- GaN(0001) with NH3 on one quarter of the topmost Ga atoms and NH2 on all the others, band of the N-H stretch of hydrogen-bonded NH3 bonded to Ga (the 3rd highest in wavenumber of 3 such; 3 modes per cell), 1.0 nm² per periodic cell: rev-vdW-DF2 (remark: the slab has an unscreened polarization field) mean length of the stretching bonds 1.051 Å
- amorphous HfO2 on amorphous In2O3, mean line of the regular Hf atoms inside the amorphous HfO2 in a stack: PBEsol ΔSCF on HSE06 geometries (remark: one small model of the interface) difference of the Hf 4f binding energy from that of gaseous HfF4 (the solid's counted from the valence band maximum of amorphous In2O3, and the gas's from the vacuum level) -10.35 eV